Crystal, Functional, Remark, E_segr vs the same defect in bulk NiSi (<0 = bound) [eV]
diffusion of the pair of substitutional B and a vacancy on Si sites along the (011) twin boundary in MnP-type NiSi, r2SCAN, not checked against measurements, -0.44